indium monophosphide, P–Se complex (P_In–Se_P), charge +1, C3v symmetry, local vibrational mode: the 3rd highest of 5, mostly of atoms other than the defect's P, 2-fold degenerate, in a phonon gap | r2SCAN meta-GGA (remark: its lab check passed, but had no case like this) | harmonic wavenumber: 282 cm-1 | harmonic wavenumber (64-site cell, one k-point): 280 cm-1
Ru(0001) covered by a quarter monolayer of hcp-hollow O in a (2×2) structure, band of the C-C stretch of CH bonded to two C and Ru (mixed with the bend of CH bonded to two C and Ru; skeletal bend at Ru bonded to two C and 9 Ru; the 4th highest in wavenumber of 4 such; one mode per cell) at the reacting site after the step RuCp2 → Ru(C5H5)* + C5H5*, in-plane cell area of 1.0 nm² | r2SCAN+rVV10 (remark: such values missed their lab check in r2SCAN+rVV10; the product may have lower forms) | harmonic wavenumber: 1014 cm-1 | harmonic wavenumber with D in place of H: 978 cm-1
amorphous InGaZnO4 with a surface OH density of 6.9 nm⁻², band of the rock of CH3 bonded to C (mixed with the twist of CH2 bonded to C and Zn; the lower in wavenumber of 2 such; 2 modes per cell) at the reacting site before the step O-H* + O-ZnEt* → (O)2Zn* + C2H6 (earlier: ZnEt2 binds at O-H and loses Et as C2H6), in-plane cell area of 1.2 nm² | rev-vdW-DF2 (remark: such values missed their lab check in r2SCAN+rVV10; one small patch, and a learned potential made the glass) | harmonic wavenumber (intensity-weighted mean): 931 cm-1
hydroxylated monoclinic HfO2(-111), with 2.3 terminal OH and 2.3 bridging OH per nm², band of the torsion of OH bonded to Hf (one mode per cell) at the reacting site before the step O-H* + O-MoO2Cl* → (O)2MoO2* + HCl (earlier: MoO2Cl2 binds at O-H and loses Cl as HCl), 1.3 nm² cell | rev-vdW-DF2 (remark: such values missed their lab check in r2SCAN+rVV10; other bonds also changed, which the equation doesn't show) | harmonic wavenumber: 513 cm-1
amorphous Al2O3 with a surface OH density of 7.2 nm⁻², band of the O-H stretch of OH bonded to Al (the lower in wavenumber of 2 such; one mode per cell) at the reacting site before the step O-H* + HfCl4 → O-HfCl3* + HCl, in-plane cell area of 1.1 nm² | rev-vdW-DF2 (remark: such values missed their lab check in r2SCAN+rVV10; one small patch, and a learned potential made the glass; other bonds also changed, which the equation doesn't show) | harmonic wavenumber: 3722 cm-1
amorphous SiO2 with 4.1 OH per nm², band of the bend of OH bonded to Si (mixed with the antisymmetric Si-O stretch of O bonded to two Si; the lower in wavenumber of 2 such; one mode per cell) at the reacting site before the step O-H* + O-SiMe2(NMe2)* → (O)2SiMe2* + HNMe2 (earlier: SiMe2(NMe2)2 binds at O-H and loses NMe2 as HNMe2), 1.5 nm² cell | rev-vdW-DF2 (remark: such values missed their lab check in r2SCAN+rVV10; one small patch, and a learned potential made the glass) | harmonic wavenumber: 1104 cm-1
β-Si3N4(0001) with 6.0 NH2 and 6.0 NH per nm², band of the symmetric N-H stretch of weakly hydrogen-bonded NH2 bonded to Hf and Si (one mode per cell) at the reacting site after the step N-H* + HfCl4 → N-HfCl3* + HCl, 1.5 nm² cell | GGA-PBEsol (remark: such values missed their lab check in r2SCAN+rVV10; the product may have lower forms) | harmonic wavenumber: 3331 cm-1
wurtzite GaN [P63mc], B on Ga's site next to interstitial N, charge +3, Cs symmetry, local vibrational mode: the highest of 13, shared by the defect's N and B | RPBE at r2SCAN's lattice | harmonic wavenumber: 1299 cm-1
cubic BAs [F-43m], C on As's site next to a vacancy of B, charge -1, C3v symmetry, local vibrational mode: the 3rd highest of 5, mostly of atoms other than the defect's C, in a phonon gap | r2SCAN meta-GGA (remark: its lab check passed, but had no case like this; the ground state's spin is unsure; another spin is lower in r2SCAN) | harmonic wavenumber: 542 cm-1 | harmonic wavenumber (64-site cell, one k-point): 539 cm-1
InAs(110), clean surface, band of the rock of CH3 bonded to Si (the highest in wavenumber of 3 such; 3 modes per cell) at the reacting site after the step SiMe3(NMe2) → SiMe3* + NMe2*, in-plane cell area of 1.6 nm² | rev-vdW-DF2 (remark: the product may have lower forms) | harmonic wavenumber (intensity-weighted mean): 829 cm-1
Si(001)-(2×1) slab with the remaining surface sites passivated by hydrogen, gain peak (mostly the Ge-H stretch of GeH bonded to Ge and two Si) in the infrared difference spectrum (after less before, reacting groups only, field normal to the surface, 20 cm-1 line width) of the step Ge2H6(g) → Ge2H5* + H* (at the two atoms of one dimer (bare Ge and bare Ge)), in-plane cell area of 2.4 nm² | r2SCAN+rVV10 (remark: the product may have lower forms) | harmonic wavenumber: 2069 cm-1
clean Mo(110) surface, band of the symmetric Ru-C stretch of CH bonded to two C and Ru (mixed with the symmetric Mo-Ru stretch of Ru bonded to five C and four Mo; one mode per cell) at the reacting site after the step RuCp2 → Ru(C5H5)* + C5H5*, in-plane cell area of 1.1 nm² | GGA-PBEsol (remark: such values missed their lab check in r2SCAN+rVV10; the product may have lower forms) | harmonic wavenumber: 311 cm-1
zinc-blende GaAs [F-43m], C on As's site next to Si on Ga's site, charge 0, C3v symmetry, local vibrational mode: the 3rd highest of 4, 2-fold degenerate | PBEsol at r2SCAN's lattice | harmonic wavenumber (64-site cell, one k-point): 339 cm-1
4H-carborundum, B–Cl complex (B_C–Cl_C), 4H polytype, charge -2, C1 symmetry, local vibrational mode: the only one, mainly a stretch of Si-B | r2SCAN meta-GGA (remark: may lie within the host's longitudinal optical band) | harmonic wavenumber: 972 cm-1 | harmonic wavenumber (¹⁰B in place of ¹¹B at the defect's B): 1004 cm-1 | harmonic wavenumber (³⁰Si in place of ²⁸Si at a Si 1.86 Å from the defect's B): 968 cm-1
AlN(10-10), clean surface, band of the Al-O stretch of O bonded to Al and Mo (mixed with the Mo-O stretch of O bonded to Al and Mo; one mode per cell) at the reacting site after the step MoO2Cl2 → MoO2Cl* + Cl*, in-plane cell area of 0.9 nm² | GGA-PBEsol (remark: the product may have lower forms) | harmonic wavenumber: 651 cm-1
clean Ir(111) surface, band of the antisymmetric deformation of CH3 bonded to C (2 modes per cell) at the reacting site before the step Et* + H* → C2H6 (earlier: C2H6 dissociates at a bond to H), in-plane cell area of 1.0 nm² | r2SCAN+rVV10 (remark: such values missed their lab check in r2SCAN+rVV10) | harmonic wavenumber (intensity-weighted mean): 1436 cm-1 | harmonic wavenumber with D in place of H: 1050 cm-1
MgO(111) with a bridging OH density of 13.1 nm⁻², band of the O-H stretch of hydrogen-bonded OH bonded to three Mg (3 modes per cell) at the reacting site after the step O-H* + HfCl4 → O-HfCl3* + HCl, in-plane cell area of 0.9 nm² | rev-vdW-DF2 (remark: such values missed their lab check in r2SCAN+rVV10; the product may have lower forms) | harmonic wavenumber (intensity-weighted mean): 3580 cm-1